When In4SiGeS2Te4 [Amm2] is calculated with GGA-PBEsol, the mean nearest-neighbour distance of Si is 2.307 angstrom.

When Sn2Si5C [Pm] is calculated with r²SCAN, the mean nearest-neighbour distance of Si is 2.176 angstrom.